DFT results

When Li₈Ti₁₆B₄₀H₂Cl in R3̄m is calculated with r²SCAN, the net spin moment is 0.00 μ_B/atom. We ran r²SCAN on MgNiAl2 in P4/mmm and found that its net spin moment is 0.00 μ_B/atom. When Ca₂Y₂Mn₂O₉ in P321 is calculated with HSE (remark: the magnetic order is undecided), the net spin moment is 0.00 μ_B/atom. We ran r²SCAN on Y5Ag2 in C2/c and found that its net spin moment is 0.00 μ_B/atom. When L12 TaIr3 in Pm-3m is calculated with r²SCAN, the net spin moment is 0.00 μ_B/atom. We ran r²SCAN on Y12Si24N43 in Cmm2 (remark: the magnetic order is undecided) and found that its net spin moment is 0.01 μ_B/atom. When CsK6Lu7Hf5O24 in P-1 is calculated with r²SCAN, the net spin moment is 0.00 μ_B/atom. We ran r²SCAN+rVV10 on W8Mo5Te26 in Ama2 and found that its net spin moment is 0.00 μ_B/atom. We ran r²SCAN on Hf₂ZrC₃ in Immm and found that its net spin moment is 0.00 μ_B/atom. When SrPbCu₁₆Be₇Si₇Te₃₂ in P4̄2m is calculated with HSEsol, the net spin moment is 0.00 μ_B/atom. We ran r²SCAN on LiZn₆Mo₁₆TcO₅₆ in P1 (remark: the magnetic order is undecided) and found that its net spin moment is 0.05 μ_B/atom. We ran r²SCAN on PbLa₆O₄(PO₄)₄ in P1̄ and found that its net spin moment is 0.00 μ_B/atom. We ran r²SCAN+rVV10 on NaZn₃GaSe₅ in P2₁3 and found that its net spin moment is 0.00 μ_B/atom. When SrH₂Te₂O₈ in P2₁/c is calculated with r²SCAN, the net spin moment is 0.00 μ_B/atom. We ran rev-vdW-DF2 on Li₂CuAs in P6₃/mmc and found that its net spin moment is 0.00 μ_B/atom. When Mo₂Al₃Si in C2 is calculated with r²SCAN, the net spin moment is 0.00 μ_B/atom. We ran r²SCAN on half-Heusler NbCoGe and found that its net spin moment is 0.00 μ_B/atom. When Cu₃Ga₂Al₂ in P4/mmm is calculated with r²SCAN, the net spin moment is 0.00 μ_B/atom. We ran r²SCAN on Ti2TaO2N in P-6m2 and found that its net spin moment is 0.00 μ_B/atom. When Mg4TeSe3 in P-6m2 is calculated with r²SCAN, the net spin moment is 0.00 μ_B/atom. We ran r²SCAN on Co₁₅Ge₂Si₃ in I4/mmm and found that its net spin moment is 1.07 μ_B/atom. We ran r²SCAN on BaRuIn₃ in Pm3̄m and found that its net spin moment is 0.11 μ_B/atom. We ran HSE06+D3 on PbCd7Cl12F6 in P312 and found that its net spin moment is 0.00 μ_B/atom. When HfNi2Cd3 in Fd-3m is calculated with r²SCAN, the net spin moment is 0.00 μ_B/atom.